Calculated properties

crystal, symmetry, case, method, result, experiment
WMoSi4, C2/m, "(100) facet, 4.1 Å film", RPBE, work function Φ 4.49 eV, -
3C-SiC, F-43m, "(110) surface, 6.1 Å film, hydrogen-capped", PBE0@PBE, calculated bandgap 4.11 eV, "bulk SiC (3C, F-43m): band gap = 2.2 eV (298 K)"